First-principles data

r²SCAN+rVV10 run on NbTiSiC (P3̄m1) finished: density of states within about 0.2 eV of the Fermi energy = 0.387 states/eV per atom
HSE06 hybrid DFT run on AgYS₂ (P2₁2₁2₁) (remark: without LO-TO splitting) finished: ω_max(Γ) = 335 1/cm
GGA-PBEsol run on V₄C₂PS (P6̄m2) finished: lowest ω_opt(Γ) (< 0 if imaginary) = 144.9 1/cm, phonon-limited basal-plane resistivity at 300 K = 28.42 micro-ohm cm, c-axis ρ_e-ph at 300 K = 32.49 micro-ohm cm, electron-phonon coupling constant λ = 0.511, electronic mean free path ℓ at 300 K = 4.042 nm
optB86b-vdW run on AgNaC₂ (P4/mmm) finished: elastic stiffness constant C13 = 3.66 GPa, elastic stiffness constant C33 = 374.9 GPa, elastic stiffness constant C44 = 3.02 GPa, Poisson's ratio ν_H in the Hill approximation = 0.294
r²SCAN+rVV10 run on RuMn₄Ta (F4̄3m) finished: volume = 12.1 A^3/atom
M06-SX run on CsCl-type InPd finished: density of states within about 0.2 eV of the Fermi energy = 0.230 states/eV per atom, average Fermi velocity = 15.68 10⁵ m/s
GGA-PBEsol run on SnCaTe₂ (P4/mmm) finished: ρ = 5.487 g cm⁻³, average nearest-neighbor distance ⟨d_NN⟩ = 3.145 Å, average distance from Sn to its 6 nearest neighbors = 3.152 Å, average distance from Ca to its 6 nearest neighbors = 3.152 Å
HSE06 hybrid DFT run on CdInF₂Cl (P4mm) finished: computed E_gap = 2.68 eV